RPBE-D3//r2SCAN+rVV10 gives HF adsorbed on the hydroxylated (1̄11) surface of monoclinic ZrO₂ carrying 2.3 terminal OH, 2.3 bridging OH and 2.3 H₂O per nm² (coverage 0.75 per nm², reacted: split into F (on Zr) and H (on O), 1 F-H bond opened) (remark: not checked against measurements; other products may be lower) a reactive chemisorption energy, gas-phase reference (negative = exothermic) of -1.42 eV.
r2SCAN with semicore states predicts that an In atom (bonded to 5 O at 2.04 to 2.64 Å) in InGaZnO₄ (amorphous, low density, 5.24 g/cm³) (defect-free quenched configuration #4) (remark: such values missed their lab check, which had only other elements; a learned potential made the glass) has a quadrupole coupling constant C_Q of ¹¹⁵In of -280 MHz.